First-principles data

Q: What does r2SCAN give for a Zn atom occupying an Al lattice site (site 4 of 4) in Al$_{9}$MoPtW (space group #149) (1 of 27 replaced)?
A: The lattice constant a is 4.923 Å, the lattice constant c is 8.610 Å, the mean distance from the doped site to its 12 nearest neighbours is 2.745 Å and the change in volume per atom is -0.105 %.